formula, space group, case, functional, remark, result
Ti5Sn2N3, R-3m, (01-12) surface, r2SCAN, -, WF 3.42 eV
ordered Ba₀.₅Sr₀.₅La₂BeO₅, P2₁, -, r2SCAN, -, volume per atom 13.7 Å³/atom
Ba₃SrRu₂O₉, C2/c, (112̄)-oriented surface, r2SCAN, perhaps lowered by a distortion, surface energy per unit area 0.97 J/m²
Hf₂Ge, P6̄2m, (213̄0)-oriented surface, r2SCAN, -, surface energy per unit area 2.15 J/m²
TiTaN, P3m1, -, r2SCAN, -, shear modulus 133 GPa; E-modulus 339 GPa
YMgPd, P-62m, (11-21) surface, r2SCAN, -, surface energy per unit area 1.08 J/m²
BaTeS₃, Pnma, (011)-oriented surface, r2SCAN+rVV10, -, ionization potential (IP) 5.05 eV
HfZrAg2Ga2, P-6m2, -, r2SCAN, -, density 9.59 g/cm3; energy relative to competing phases 127 meV atom⁻¹; cohesive energy E_c 4.24 eV atom⁻¹; density of states at the Fermi level 0.52 per eV per atom